TlGeI3 (space group P21/m); DFT-LDA; electron effective mass: 0.33 m_0
Zn2Ge2AsP3 (space group C2), at 1.5 GPa; GGA-PBE (remark: doubtful); electron effective mass: 0.23 m_0
BaGeMoO6 (space group P312); r²SCAN; electron effective mass: 0.84 m_0
WMo<sub>2</sub>S<sub>6</sub> (tungsten molybdenum sulfide) (space group Cm), ε<sub>biax</sub> = -1.5% in the (001) plane; PBE+D3(BJ) (remark: doubtful); electron effective mass: 0.54 m_0
sodium hydride (NaH) (space group Fm-3m), -2.4% uniaxial strain parallel to [001]; TPSS; electron effective mass: 0.48 m_0
AlPO4 (space group I-4); GGA-PBEsol; electron effective mass: 0.56 m_0
ZrPtS<sub>2</sub>Se<sub>2</sub>, free-standing 2D crystal, uniaxial ε = +1.5% along the shortest lattice translation; WC; electron effective mass: 0.40 m_0
ordered Cd<sub>0.5</sub>Zn<sub>0.5</sub>Te (space group P3m1); PBEsol+D3; electron effective mass: 0.08 m_0
Li<sub>2</sub>AgAs (lithium silver arsenide) (space group Cmcm), keeping the Li<sub>2</sub>AgSb lattice; GGA-PBE; electron effective mass: 0.19 m_0
ordered Ga<sub>0.5</sub>Al<sub>0.5</sub>As (space group P3m1), ε<sub>biax</sub> = +1.5% in the (0001) plane; GGA-PBEsol; electron effective mass: 0.06 m_0
Na2CdSnSe4 (space group I-42m), on the lattice of Na2CdSnTe4; GGA-PBEsol; electron effective mass: 0.17 m_0
WSeTe, sheet, -1% biaxial strain in its plane; r2SCAN+D3(BJ) (remark: doubtful); electron effective mass: 0.53 m_0
Cd4Zn2SSe5 (space group P3m1), -1.5% biaxial strain in the (0001) plane, other dimensions held; r²SCAN; electron effective mass: 0.12 m_0
Mg<sub>2</sub>SnSiN<sub>4</sub> (space group I-4), ε<sub>biax</sub> = -1% in the (001) plane; GGA-PBEsol; electron effective mass: 0.26 m_0
Ti<sub>3</sub>Pt<sub>3</sub>Ge<sub>2</sub>Si (space group I-4m2), ε<sub>biax</sub> = +3% in the (001) plane; GGA-PBE; electron effective mass: 0.50 m_0
NaLiTaNbO<sub>6</sub> (space group R3); revTPSS; electron effective mass: 1.36 m_0
hexagonal boron nitride, uniaxial [1-100] strain of +2%, laterally clamped; rev-vdW-DF2; electron effective mass: 0.52 m_0
ordered ZnTe<sub>0.75</sub>Se<sub>0.25</sub> (space group P-43m); r2SCAN+D3(BJ); electron effective mass: 0.23 m_0
Y<sub>2</sub>CdSe<sub>4</sub> (yttrium cadmium selenide) (space group Fd-3m), under 0.5 GPa; RPBE; electron effective mass: 0.17 m_0
ordered GeS<sub>0.25</sub>Se<sub>0.75</sub> (space group Pm); DFT-LDA; electron effective mass: 0.19 m_0
cubic caesium lead fluoride; GGA-PBE; electron effective mass: 0.42 m_0
ordered Cd<sub>0.25</sub>Zn<sub>0.75</sub>Se (space group P-43m), ε<sub>biax</sub> = +1.6% in the (001) plane; GGA-PBEsol; electron effective mass: 0.08 m_0
ordered Hf<sub>0.75</sub>Zr<sub>0.25</sub>O<sub>2</sub> (space group P-42m), uniaxial [001] strain of +1%, laterally clamped; GGA-PBE; electron effective mass: 0.94 m_0
ordered Cd<sub>0.5</sub>Zn<sub>0.5</sub>S (space group P-4m2), under 3 GPa; PBE+D3; electron effective mass: 0.15 m_0